Q: What does PET-OMAD-S (machine-learned potential) give for rhombohedral Ga2AlB2As5 [No. 160] (remark: without LO-TO splitting)?
A: The maximum zone-center phonon frequency (no LO-TO splitting) is 642 1/cm.

Task: estimate the DFT (r2SCAN) result for a neutral Mg interstitial in Mg5In2Ga [C2/m] (32-atom cell).
Answer: maximum atomic displacement in the host lattice 2.784 Å

Task: estimate the DFT (PBEsol) result for a neutral vacancy on the C sublattice (site 3 of 3) in orthorhombic tantalum tungsten carbide Ta2W3C5 [No. 38] (30-atom cell, from the pure elements).
Answer: ΔEf 1.6 eV

Task: estimate the HISS+SOC result for Sb-site Ti in a sheet of Cu2Sb2S5 (1 in 8) (remark: doubtful).
Answer: vacuum work function 6.7 eV

Q: What does DFT (r2SCAN) give for As substituting for Sn in IrSn2 [Fm-3m] (1 in 16)?
A: The lattice parameter along the a axis is 6.348 Å, the mean distance between the dopant and its 4 nearest neighbours is 2.705 Å and the per-atom volume change ΔV/V0 is -0.642 %.

Q: What does DFT (LDA) give for a (100)-oriented monoclinic hafnium titanium nitride Hf2TiN3 surface [No. 11] (5.4 Å film)?
A: The vacuum work function is 4.2 eV.

Q: What does hybrid DFT (HSE06) give for tetragonal potassium lithium scandium chloride K2LiScCl6 [No. 87]?
A: The V/N is 25 A^3/atom.

Task: estimate the DFT (r2SCAN) result for Si-site Ga in trigonal cobalt aluminum silicide Co2AlSi2 [No. 164] (1 in 18).
Answer: substitution energy E_sub 0.6 eV